First-principles data

crystal, space group, case, method, remark, substitution energy [eV]
InGa5P3As3, No. 6, "Ge incorporated on the P sublattice (Ge_P) (site 2 of 3), 1 out of 6", MS2, doubtful: it includes the strain energy of another functional's geometry, 1.5